ordered Sn0.5Ge0.5O2 in P21/c, (010)-oriented surface, 4.9 Å thick; GGA-PBE (remark: doubtful: it includes the strain energy of another functional's geometry); surface energy σ 1.07 J m-2
Ba2HfO4 in I4/mmm, (001)-oriented surface, 20.4 Å thick; DFT-LDA (remark: doubtful: it includes the strain energy of another functional's geometry); surface energy σ 0.79 J m-2
ordered Na0.5Li0.5GaTe2 in I-4, (100)-oriented surface, 13.5 Å thick; SevenNet-l3i5 (machine-learned potential); surface energy σ 0.28 J m-2
NaSnN in P63mc, (11-20)-oriented surface, 8.3 Å thick; r2SCAN+D3(BJ) (remark: doubtful: it includes the strain energy of another functional's geometry); surface energy σ 1.09 J m-2
AuInSn2 in P4/mmm, (110) surface, 4.8 Å film; GGA-PBE (remark: doubtful: it includes the strain energy of another functional's geometry); surface energy σ 0.31 J m-2
zinc-blende GaAs in F-43m, (110) surface, 4.0 Å film; PBEsol+D3(BJ) (remark: doubtful: it includes the strain energy of another functional's geometry); surface energy σ 0.80 J m-2 [measured: surface energy = 0.87 J/m² ((110) face, fracture energy, fracture experiments)]
L12 Ni3Fe, (111)-oriented surface, 6.1 Å thick; EAM (force field); surface energy σ 1.74 J m-2
CoWP in Pnma, (010) surface, 7.5 Å film; GGA-PBEsol (remark: doubtful: it includes the strain energy of another functional's geometry); surface energy σ 2.87 J m-2
ordered YSc0.5Ga0.5N2 in R3m, (11-20)-oriented surface, 6.6 Å thick; GGA-PBEsol; surface energy σ 1.88 J m-2
PdAuSn8 in C222, (010)-oriented surface, 17.4 Å thick; GGA-PBEsol; surface energy σ 0.47 J m-2
ScYAlN3 in P3m1, (11-20)-oriented surface, 4.7 Å thick; MACE-MPA-0 (machine-learned potential); surface energy σ 2.12 J m-2
YScN2 in P4/mmm, (110) surface, 14.2 Å film; MACE-MPA-0 (machine-learned potential); surface energy σ 0.99 J m-2
Ag3Pt in Pm-3m, (111)-oriented surface, 9.3 Å thick; r²SCAN (remark: doubtful: it includes the strain energy of another functional's geometry); surface energy σ 1.08 J m-2
Si2CGe in P3m1, (11-20) surface, 7.0 Å film; PET-MAD-S 1.6 (machine-learned potential); surface energy σ 0.57 J m-2
CuPt-ordered InAlP2 in R3m, (11-20) surface, 8.1 Å film; PBE+D3 (remark: doubtful: it includes the strain energy of another functional's geometry); surface energy σ 0.86 J m-2
Fe3Sn in Fm-3m, (110)-oriented surface, 6.3 Å thick; GGA-PBEsol; surface energy σ 1.79 J m-2